Calculated properties

Crystal  Case  Theory  Remark  Result
R3m-phase InGaZnO4 doped on the In site at Nb/(Nb + In) = 11.1 at.% (1.4×10²¹ Nb atoms/cm³)  Ga/Zn layer-ordered crystal, periodic neutral dopants on Cs sites, pristine r2SCAN cell, no SOC  r²SCAN  not checked against measurements; another form is close in energy, and other methods may prefer it  Bloch spectral weight of the unfolded band at the Fermi level EF 75 %; fraction of the band's weight on niobium at the Fermi surface 14 %; band weight on replaced host atom (undoped, at FS) 3.0 %
InP (F-43m) with Si on 6.25% of the P sites (1.2×10²¹ cm⁻³)  periodic array of neutral dopants, at the undoped r2SCAN+rVV10 lattice, no spin-orbit coupling  HSE06 on r2SCAN geometries  not checked against measurements  Bloch spectral weight of the unfolded band at the Fermi level EF 68 %; fraction of the band's weight on silicon at the Fermi surface 11 %; band weight on replaced host atom (undoped, at FS) 4.6 %
R3m-phase InGaZnO4 doped on the Ga site at Ta/(Ta + Ga) = 25 at.% (3.1×10²¹ Ta atoms/cm³)  Ga and Zn ordered into separate layers, periodic impurities in the neutral charge state, lattice vectors from r2SCAN before doping, SOC off  HSE06 on r2SCAN geometries  not checked against measurements; dopant states pin the Fermi level, so the carrier count is an estimate  spectral weight kept by the unfolded band (conduction band, at the level that 2 electrons per dopant would reach) 72 %; share of the band on Ta (conduction band, at the level that 2 electrons per dopant would reach) 15 %; share of the band on the replaced atom before doping (conduction band, at the level that 2 electrons per dopant would reach) 4.5 %
In-doped Si3Ge (P-4m2, 1.04% of Si sites substituted, 3.8×10²⁰ cm⁻³)  ordered alloy, periodic array of neutral dopants, site beside 2 Si and 2 Ge, at the undoped r2SCAN lattice, site symmetry mm2, no spin-orbit coupling  LAK on r2SCAN geometries  not checked against measurements; another form is close in energy, and other methods may prefer it  Bloch spectral weight of the unfolded band at the Fermi level EF 67 %; fraction of the band's weight on indium at the Fermi surface 8.7 %; band weight on replaced host atom (undoped, at FS) 0.7 %
heavily tellurium-doped silicon (Fd-3m, 3.12% of sites substituted, 1.5×10²¹ cm⁻³)  periodic charge-neutral doping, pristine r2SCAN lattice constants, SOC not included  r²SCAN  not checked against measurements  Bloch spectral weight of the unfolded band at the Fermi level EF 68 %; fraction of the band's weight on tellurium at the Fermi surface 14 %; band weight on replaced host atom (undoped, at FS) 3.1 %
InP (F-43m) with Ge on 6.25% of the P sites (1.2×10²¹ cm⁻³)  periodic array of neutral dopants, at the undoped r2SCAN+rVV10 lattice, no spin-orbit coupling  TASK on r2SCAN geometries  not checked against measurements  Bloch spectral weight of the unfolded band at the Fermi level EF 62 %; fraction of the band's weight on germanium at the Fermi surface 17 %; band weight on replaced host atom (undoped, at FS) 4.6 %
4H-SiC (P63mc) with In on 2.08% of the Si sites (1.0×10²¹ cm⁻³)  periodic array of neutral dopants, site beside 4 C (hexagonal), at the undoped r2SCAN lattice, site symmetry 3m, no spin-orbit coupling  TASK on r2SCAN geometries  not checked against measurements; another form is close in energy, and other methods may prefer it  Bloch spectral weight of the unfolded band at the Fermi level EF 65 %; fraction of the band's weight on indium at the Fermi surface 7.3 %; band weight on replaced host atom (undoped, at FS) 0.5 %
Sn-doped GaAs (F-43m, 6.25% of Ga sites substituted, 1.4×10²¹ cm⁻³)  periodic charge-neutral doping, pristine r2SCAN lattice constants, SOC not included  TASK on r2SCAN geometries  not checked against measurements  Bloch spectral weight of the unfolded band at the Fermi level EF 60 %; fraction of the band's weight on tin at the Fermi surface 18 %; band weight on replaced host atom (undoped, at FS) 3.9 %